Simulation summary

RhCo2, (001) thin film, t_film ≈ 12 Å, surface ∥ parent {110}_cubic, outermost Co → Pt | PBE | total magnetic moment per atom: 1.0 Bohr magnetons per atom
TaCd3 in P4/mmm, No. 123, at a (001) biaxial strain of +0.5% | WC | density of states N(E) averaged over approximately E_F ± 0.4 eV: 0.387 states/eV per atom
B20 CoSi(001) surface, film thickness 8.8 Å | PBEsol | specific surface energy: 2.3 J/m^2
Si2CGe(11-20) surface in P3m1, No. 156, film thickness 5.2 Å | PBE | mean nearest-neighbour (NN) spacing: 2.003 angstrom | z_max − z_min of the slab's atomic positions: 4.652 angstrom | shortest interatomic distance d_min: 1.800 angstrom
ordered Sn0.5Si0.5O2(010) surface in Cmmm, No. 65, film thickness 12.9 Å | PBE+D3(BJ) | calculated band gap: 1.6 eV
SnSi5C6 in P3m1, No. 156, neutral interstitial H atom, periodic cell with 36 atoms | LDA | calculated largest spacing between adjacent energy levels near the Fermi level: 1.119 eV | calculated electronic gap between occupied and empty levels: 0.000 eV
GaP, (10-10) film, about 10 Å thick, with N for the outermost P | PBEsol | VBM depth below vacuum: 5.0 eV
tetragonal SrMoO4, vanadium substituting for Mo, 1 in every 4 substituted | PBE | total magnetic moment per cell: 1 μ_B | max. atomic spin moment m_s: 0.192 μ_B
TiMoSe4 in P-6m2, No. 187 | r²SCAN+rVV10 | density of states N(E) averaged over approximately E_F ± 0.4 eV: 0.220 states/eV per atom
Cs2Rb2Au7Sn2 in R3m, No. 160 | PBE (remark: doubtful: it includes the strain energy of another functional's geometry) | mixing enthalpy with respect to R-3m Cs4Au7Sn2 and R-3m Rb4Au7Sn2: 0.570 meV per atom
ordered Si0.5Ge0.5 in Cm, No. 8, neutral missing Si atom (site 4 of 5), in the germanium-rich limit, using a cell of 30 atoms | r2SCAN (remark: doubtful: it includes the strain energy of another functional's geometry) | E_f: 3.5 eV
PtPdGe2 in Pmc21, (010) surface, 6.3 Å film | PBE | specific surface energy: 1.5 J/m^2
Hf4TiC2N3 in Cm, No. 8, Zr substituting for Hf (site 2 of 4), 1 in every 12 substituted | PET-MAD-S 1.6 (machine-learned potential) | energy of substitution: 0.1 eV
InSb, (100) film, about 12 Å thick, with As for the outermost Sb | PBEsol | density of states N(E) averaged over approximately E_F ± 0.2 eV: 0.447 states/eV per atom
ordered PtS0.2SeTe0.8 in Cm, No. 8 | PBE+D3(BJ) | unit-cell parameter a: 33.45 angstrom | cell length b: 3.873 angstrom | lattice parameter c: 4.938 angstrom | conventional unit cell angle β: 90.19 degrees
ordered In0.5Al0.5Sb in R3m, No. 160, neutral missing In atom, 28-atom host supercell, chemical potentials taken from the elemental phases | r2SCAN (remark: doubtful: it includes the strain energy of another functional's geometry) | E_f: 2.6 eV